r²SCAN run on Ti₃BiH (Pm3̄m, #221) finished: unscreened Drude ħω_p = 2.49 eV, ħω of the lowest plasmon = 18.05 eV, percentage of solar radiation absorbed by an opaque slab = 45 %, visible light transmission (VLT) through a 10 nm film = 25 %, ⟨ε2^inter⟩ (800–2500 nm) = 36
r²SCAN run on Pt₂NiAl (Cmmm, #65) finished: unscreened Drude ħω_p = 5.24 eV, minimum unscreened plasma energy over polarizations = 4.59 eV, ħω of the lowest plasmon = 16.54 eV, plasmonic quality factor −ε1/ε2 at 633 nm = 0.14, percentage of solar radiation absorbed by an opaque slab = 39 %, visible light transmission (VLT) through a 10 nm film = 21 %
r²SCAN run on Mg₄Pd₅Sn (P4/mmm, #123) finished: unscreened Drude ħω_p = 6.46 eV, minimum unscreened plasma energy over polarizations = 5.87 eV, ħω of the lowest plasmon = 12.11 eV, plasmonic quality factor −ε1/ε2 at 633 nm = 1.4, percentage of solar radiation absorbed by an opaque slab = 26 %, visible light transmission (VLT) through a 10 nm film = 47 %
r²SCAN run on MoNiIr₂ (I4/mmm, #139) finished: unscreened Drude ħω_p = 5.49 eV, percentage of solar radiation absorbed by an opaque slab = 33 %, visible light transmission (VLT) through a 10 nm film = 9 %, hyperbolic spectral bandwidth Δ(ħω) = 0.00 eV, ⟨ε2^inter⟩ (800–2500 nm) = 53
r²SCAN run on LaRhAs (P6₃/mmc, #194) finished: unscreened Drude ħω_p = 4.24 eV, minimum unscreened plasma energy over polarizations = 2.47 eV, ħω of the lowest plasmon = 13.67 eV, plasmonic quality factor −ε1/ε2 at 633 nm = 0.03, percentage of solar radiation absorbed by an opaque slab = 47 %, visible light transmission (VLT) through a 10 nm film = 43 %
r²SCAN run on PdAgGa₃ (C2/m, #12) finished: unscreened Drude ħω_p = 5.36 eV, minimum unscreened plasma energy over polarizations = 4.46 eV, ħω of the lowest plasmon = 13.22 eV, plasmonic quality factor −ε1/ε2 at 633 nm = 0.56, percentage of solar radiation absorbed by an opaque slab = 30 %, visible light transmission (VLT) through a 10 nm film = 19 %
r²SCAN run on Y2RuZn3 (R-3m) finished: unscreened Drude ħω_p = 4.58 eV, minimum unscreened plasma energy over polarizations = 3.91 eV, ħω of the lowest plasmon = 14.35 eV, plasmonic quality factor −ε1/ε2 at 633 nm = 0.09, percentage of solar radiation absorbed by an opaque slab = 39 %, visible light transmission (VLT) through a 10 nm film = 24 %
r²SCAN run on ScZr2Zn (I4/mmm) finished: unscreened Drude ħω_p = 2.71 eV, minimum unscreened plasma energy over polarizations = 1.74 eV, ħω of the lowest plasmon = 14.84 eV, plasmonic quality factor −ε1/ε2 at 633 nm = 0.25, percentage of solar radiation absorbed by an opaque slab = 40 %, visible light transmission (VLT) through a 10 nm film = 27 %
r²SCAN run on SrCaY₂In₄ (R3̄m, #166) finished: unscreened Drude ħω_p = 4.69 eV, ħω of the lowest plasmon = 11.74 eV, plasmonic quality factor −ε1/ε2 at 633 nm = 0.01, percentage of solar radiation absorbed by an opaque slab = 40 %, visible light transmission (VLT) through a 10 nm film = 18 %, hyperbolic spectral bandwidth Δ(ħω) = 0.00 eV
r²SCAN run on Sr₂PtCuP₂ (P6̄m2, #187) finished: unscreened Drude ħω_p = 3.73 eV, minimum unscreened plasma energy over polarizations = 0.44 eV, ħω of the lowest plasmon = 14.08 eV, percentage of solar radiation absorbed by an opaque slab = 58 %, visible light transmission (VLT) through a 10 nm film = 49 %, hyperbolic spectral bandwidth Δ(ħω) = 0.59 eV
r²SCAN run on PtAuSn₂ (P3̄m1, #164) finished: unscreened Drude ħω_p = 6.44 eV, minimum unscreened plasma energy over polarizations = 5.58 eV, ħω of the lowest plasmon = 13.21 eV, plasmonic quality factor −ε1/ε2 at 633 nm = 0.57, percentage of solar radiation absorbed by an opaque slab = 30 %, visible light transmission (VLT) through a 10 nm film = 21 %
r²SCAN run on Mg₄AgZn₂ (R3̄m, #166) finished: unscreened Drude ħω_p = 6.94 eV, minimum unscreened plasma energy over polarizations = 6.53 eV, ħω of the lowest plasmon = 10.89 eV, plasmonic quality factor −ε1/ε2 at 633 nm = 0.53, percentage of solar radiation absorbed by an opaque slab = 24 %, visible light transmission (VLT) through a 10 nm film = 16 %
r²SCAN run on ScRhIrGa (Pmmm, #47) finished: unscreened Drude ħω_p = 3.13 eV, minimum unscreened plasma energy over polarizations = 2.75 eV, ħω of the lowest plasmon = 13.91 eV, percentage of solar radiation absorbed by an opaque slab = 45 %, visible light transmission (VLT) through a 10 nm film = 21 %, hyperbolic spectral bandwidth Δ(ħω) = 0.00 eV
r²SCAN run on ScZr₃O (Pm3̄m, #221) finished: unscreened Drude ħω_p = 4.16 eV, ħω of the lowest plasmon = 8.77 eV, percentage of solar radiation absorbed by an opaque slab = 41 %, visible light transmission (VLT) through a 10 nm film = 16 %, ⟨ε2^inter⟩ (800–2500 nm) = 31
r²SCAN run on Pd₆AlSn (P4/mmm, #123) finished: unscreened Drude ħω_p = 4.16 eV, minimum unscreened plasma energy over polarizations = 4.08 eV, plasmonic quality factor −ε1/ε2 at 633 nm = 0.11, percentage of solar radiation absorbed by an opaque slab = 38 %, visible light transmission (VLT) through a 10 nm film = 15 %, hyperbolic spectral bandwidth Δ(ħω) = 0.00 eV
r²SCAN run on NdPd₂Si₂ (I4/mmm, #139) finished: unscreened Drude ħω_p = 5.54 eV, minimum unscreened plasma energy over polarizations = 4.78 eV, ħω of the lowest plasmon = 14.55 eV, plasmonic quality factor −ε1/ε2 at 633 nm = 0.46, percentage of solar radiation absorbed by an opaque slab = 40 %, visible light transmission (VLT) through a 10 nm film = 46 %